| formula | space group | functional | result | observed |
|---|---|---|---|---|
| spinel HgAl$_2$S$_4$ | - | DFT-HSE06 | calculated least direct gap 2.37 eV | - |
| Zn$_2$GeSiAs$_4$ | P222$_1$, #17 | r²SCAN+rVV10 | calculated least direct gap 1.07 eV | - |
| CsBiS2 | R-3m | DFT-HSE06 | calculated least direct gap 2.37 eV; calculated band gap with spin-orbit coupling 1.41 eV | CsBiS2 (β, CsSbS2 type, P21/c): band gap = 1.43 eV; CsBiS2 (γ): band gap = 1.1 eV |
| Cs$_3$Na$_2$TaO$_5$ | Cc, #9 | DFT-HSE06 | calculated least direct gap 3.81 eV; calculated band gap with spin-orbit coupling 3.81 eV | - |
| Mo3Se2S4 | C2/c | DFT-HSE06 | calculated least direct gap 1.58 eV | - |
| CaZrH$_6$ | Pm$\bar{3}$, #200 | DFT-r2SCAN | calculated least direct gap 0.53 eV | - |
| CdVO$_3$Cl | Pnma, #62 | DFT-HSE06 | calculated least direct gap 4.20 eV | - |
| K$_2$Sn$_2$Si$_2$O$_7$ | P$\bar{3}$m1, #164 | DFT-HSE06 | calculated least direct gap 4.01 eV | - |